DFT results

Formula; System; Theory; E_vac(with adsorbate) − E_vac(without adsorbate) [eV]
α-quartz SiO2(10-10) with 7.6 vicinal ≡Si-OH per nm²; intact adsorbed InMe3, areal coverage of 0.76 per square nanometer; r²SCAN on r²SCAN+rVV10 geometries; -0.10